| Formula | Space group | Case | Method | Remark | Result |
|---|---|---|---|---|---|
| SiH2Cl2 on clean GaP(110) | - | non-dissociative adsorption, θ = 0.80 nm⁻² | r2SCAN+rVV10 | this method missed its lab check; at best metastable, as a reacted form is lower in r2SCAN+rVV10 | adsorption energy, negative when adsorption is favourable -0.56 eV |
| clean (101) facet of anatase-phase TiO2 | - | ordered monolayer of the carboxylic acid C12H25NO2 (R-COOH → RCOO* + H*, R = 11-aminoundecyl, H* on a surface anion), surface density 2.58 molecules per nm², 1 in each cell | optB88-vdW on rev-vdW-DF2 geometries | not checked against measurements | ΔE_rxn per molecule (vs uncoated surface + gas, negative if favourable) -2.67 eV |
| the reaction Ru(CH2CHCH2)2* → Ru(CH2CHCH2)* + CH2CHCH2* on Ru(0001) | - | - | rev-vdW-DF2 | this method missed its lab check; close to its periodic image, so may depend on the cell's size | transition-state energy relative to the adsorbed reactant 0.44 eV |
| W | Im-3m | randomly placed Zr atoms on W sites, 3.0 per 100 lattice sites, atoms at rest, averaged over directions | r2SCAN + Kubo-Greenwood on PBEsol geometries | the extrapolation to zero broadening is over 20% unsure; spin-orbit coupling, which is left out, would probably raise it | ρ_0 3.9 micro-ohm cm; ratio of residual resistivity ρ_0 to defect content 1.3 μΩ cm per % of sites |
| germanium | Fd-3m | ordered alloy with Se substituting for 1 of 16 Ge atoms, charge-neutral Ge15Se cell with F-43m symmetry, sheared on the (111) plane in the [11-2] direction, remaining stresses relaxed to zero | r2SCAN | - | Cauchy shear stress at 21% shear strain 3.42 GPa; Cauchy shear stress at 24.5% shear strain 3.92 GPa; Cauchy shear stress at 28% shear strain 4.30 GPa; Cauchy shear stress at 31.5% shear strain 4.57 GPa; Cauchy shear stress at 35% shear strain 4.68 GPa; Cauchy shear stress at 35.9% shear strain 4.69 GPa |
| water-induced Ge–Si bond scission in aqueous GeH2(SiH3)-SiH3 (a molecular model of SiGe) | - | in water alone, 1 additional explicit solvent water, direct route with no adduct | PBE0-D3(BJ)/SMD//B3LYP-D4 | this method missed its lab check; ωB97M-V's barriers for Ge and SiGe are far above those from measured etch rates | largest free energy barrier at 25 °C measured from the reactants or any preceding minimum 201.0 kJ mol⁻¹; log10 of the per-bond transition state theory rate in s⁻¹ at 25 °C in pure H2O -22.4 |
| the aqueous conversion of [Ge(C2H4O2)(OH)(H2O)]⁺ (distorted trigonal pyramidal, singlet, ligand bound by 1 carboxyl O, protonated at carboxyl O) to [Ge(C2H4O2)(OH)(H2O)2]⁺ (seesaw, singlet, ligand bound by 1 carboxyl O, protonated at carboxyl O) | - | balanced by liquid water; ligand, in any protonation state: acetate | ωB97M-V/SMD//B3LYP-D4 with no outer waters | not checked against measurements | standard Gibbs free energy change at 25 °C 12.2 kJ mol⁻¹ |
| surface-mediated loss of the CH3C(CH3)O ligand, Ti(CH3C(CH3)O)* → Ti* + CH3C(CH3)O*, on Si/Ti-terminated Ti5Si3(0001) | - | - | harmonic transition-state theory on rev-vdW-DF2 | this method missed its lab check on barriers; the program warned about an electronic state | log10 of the reverse rate constant in s⁻¹ at 300 °C, per site at unit coverages 8.0 |